Computed values

MnRh6Cu (P4/mmm) by r²SCAN → mean Bader charge (Mn) 0.93 e, mean Bader charge (Rh) -0.20 e, mean Bader charge (Cu) 0.27 e
Ag3Br2Cl (P3m1) by r2SCAN+rVV10 → nearest neighbours (Ag–Cl) 2.57 Å, nearest neighbours (Ag–Br) 2.67 Å
Ca2Pt2Zn (C2/c) by r²SCAN → states at the Fermi level 0.34 per eV per atom
Ac2MgCrO6 (P21/c) by r2SCAN+U shifted to the HSE06 gap → calculated onset above band gap 0.13 eV, onset of direct absorption at 10 per μm 2.77 eV, direct absorption at 589 nm 0.00 per μm, efficiency of an ideal solar cell 0.5 μm thick by direct absorption 8.9 %
CsNa2Fe3(P2O7)2Cl (C2/c) by r2SCAN+U → quadrupole coupling size (Na) 2.05 MHz, highest NQR line (Na) 1.05 MHz, field gradient Vzz (Cl) -7.62 ×10²¹ V/m², field gradient's asymmetry (Cl) 0.21, quadrupole coupling size (Cl) 15.0 MHz, highest NQR line (Cl) 7.58 MHz
Sc2ZrN3 (Immm) by r²SCAN → wavelength (dip in reflectance) 570 nm, reflectance (dip in reflectance) 1 %
Ta4VRu3 (Pmmm) by r²SCAN → volume 15.6 Å³/atom
LuNpO3 (Pnma) by r2SCAN+U → energy above hull 13 meV/atom, density 10.68 g/cm³
KPbVO5 (C2/c) by r²SCAN → electron density of states mass 1.1 m_e, effective density of conduction states at 300 K 3e+19 per cm³, distance to the next conduction band 2.16 eV, hole mass 4.2 m_e, hole density of states mass 6.8 m_e, effective density of valence states at 300 K 4.4e+20 per cm³
Sc2Cu2Sb (P4/mbm) by r²SCAN → mean interband ε2 from 800 to 2500 nm 31
Li2RuCdH6 (Cm) by r²SCAN → distance to the next valence band 0.31 eV
ZrPd2Cd (Fm-3m) by r²SCAN → mean Bader basin volume (Zr) 13.7 Å³, mean Bader basin volume (Pd) 19.9 Å³, mean Bader basin volume (Cd) 16.8 Å³
Ba3InSn2O9 (P-3m1) by r²SCAN → magnetisation 0.053 T, spin polarisation at Fermi level -94 %
Ca3Mg9Zn2 (Immm) by r²SCAN → electrons per atom (filled shells, Zn 3d) 10, band centre from the Fermi level (filled shells, Zn 3d) -7.34 eV
V3CrCo12 (P4/mmm) by r²SCAN → nearest neighbours (V–Co) 2.47 Å, nearest neighbours (Co–Co) 2.48 Å, nearest neighbours (Cr–Co) 2.48 Å
RbAgHfTe3 (P21/m) by r2SCAN+rVV10 shifted to the HSE06 gap → calculated onset above band gap 0.32 eV, onset of direct absorption at 10 per μm 2.31 eV, direct absorption at 589 nm 7.5 per μm, efficiency of an ideal solar cell 0.5 μm thick by direct absorption 19.4 %
CsKPuF6 (P-31c) by r2SCAN+U → mean Bader basin volume (Cs) 38.3 Å³, mean Bader basin volume (K) 20.1 Å³, mean Bader basin volume (Pu) 16.7 Å³, mean Bader basin volume (F) 18.8 Å³
MgV2O2F6 (C2) by r2SCAN+U → mean electron effective mass 5.70 m_e
NiPd2B (Pmma) by r²SCAN → shear modulus 55.0 GPa, Young's modulus 151 GPa, Poisson ratio 0.38, density 10.1 g/cm³, hydrostatic bulk modulus 202 GPa, universal anisotropy index 1.5
Ca3MnP3 (Imm2) by r²SCAN → elastic constant (C44) 32.8 GPa, elastic constant (C55) 20.3 GPa, elastic constant (C66) 26.0 GPa
ZrCuGaAl (Pmmm) by r²SCAN (remark: metallic, and in good metals electrons carry most of the heat) → electronic thermal conductivity by Wiedemann Franz at 300 K 47 W/(m K), bulk over shear modulus 1.59, longitudinal sound speed 5.85 km/s, transverse sound speed 3.42 km/s, mean sound speed 3.80 km/s, Debye temperature 448 K, minimum lattice thermal conductivity 1.1 W/(m K)
YNi4Sn (F-43m) by r²SCAN → formation energy -0.33 eV/atom
La(OH)2Cl (Pnma) by r²SCAN → distance to the next valence band 0.00 eV
TlCeMgCl6 (P-31c) by r2SCAN+U → electron density of states mass 33 m_e, effective density of conduction states at 300 K 4.8e+21 per cm³, distance to the next conduction band of its spin 0.00 eV, distance to the conduction bottom of the other spin 0.83 eV, hole density of states mass 26 m_e, effective density of valence states at 300 K 3.3e+21 per cm³
BaMoON2 (C2221) by r²SCAN → nearest neighbours (Mo–N) 1.76 Å, nearest neighbours (Mo–O) 1.94 Å, nearest neighbours (Ba–O) 2.73 Å
Tm3Al2 (P42/mnm) by r²SCAN → formation energy -0.39 eV/atom
LaFeSiN (P4/nmm) by HSE06 → calculated band gap 0.00 eV
C8H20Cl2CoN4O4 (P-1) by HSE06 → calculated least direct gap 4.40 eV
Y3AuS (Pnma) by r2SCAN+rVV10 → states at Fermi level with spin-orbit coupling 0.43 per eV per atom
CaAg3Te3 (R-3) by r2SCAN+rVV10 → reflectance (450 nm) 25 %, reflectance (550 nm) 17 %, reflectance (633 nm) 11 %, reflectance (650 nm) 10 %
BaPd2InSn (P4/nmm) by r²SCAN → interband ε2 (3 eV) 6.0, interband ε2 (5 eV) 5.4
MgPtGa5 (P4/mmm) by r²SCAN (remark: metallic, and in good metals electrons carry most of the heat) → bulk over shear modulus 6.25, longitudinal sound speed 3.63 km/s, transverse sound speed 1.32 km/s, mean sound speed 1.50 km/s, Debye temperature 172 K, minimum lattice thermal conductivity 0.52 W/(m K)